Formula & Space group & Case & Theory & Result \\
\hline
HfZr & P-6m2 & neutral Hf antisite on the Zr site, supercell of 36 atoms, under zirconium-rich conditions & PBEsol & ΔEf 0.01 eV \\
In4GaP5 (11-20) surface & R3m & 8.3 Å slab & PBE & electron affinity 3.97 eV \\
SbNbO4 & Pna21 & Sn substituting for Sb, 25% Sn & PBEsol & total spin moment ms of the cell 1 μB; largest local magnetic moment (spin contribution) 0.105 μB \\
NaYZnN2 & I4mm & - & PBE & GH 43.81 GPa; modulus of elasticity (Hill average) 111.8 GPa; C11 154.8 GPa; C12 26.38 GPa; C13 39.34 GPa \\